First-principles data

Formula  Symmetry  Case  Theory  Density of states within about 0.2 eV of the Fermi level [states/eV per atom]  Energy relative to the unstrained cell [meV/atom]  Uniaxial stress, positive in tension [GPa]
Sc6O  No. 162  uniaxially strained by -4.5% along [0001], zero transverse strain  PBEsol  1.339  17.82  -6.590